Computed values

p(2×1)-O/Mo(110) (0.5 ML, threefold hollow), surface Mo atom (bonded to O and 10 Mo, and to O and C of the adsorbate; 1.1 Å below the adsorbate-free surface's top heavy atom) beside reacted tricarbonyl(2,3-dimethylbutadiene)ruthenium (split into C8H10O2Ru (on Mo and O) and CO (on Mo)), coverage 0.89 × 10¹⁴ cm⁻² | PBEsol ΔSCF on r²SCAN+rVV10 geometries (remark: its lab check passed, but had no case like this; other products may be lower) | Mo 3d5/2 core-level binding energy (CLBE, Fermi-level reference, aligned to one measured peak): 228.19 eV | Mo 3d5/2 chemical shift referenced to the substrate's own Mo 3d5/2 line: 0.29 eV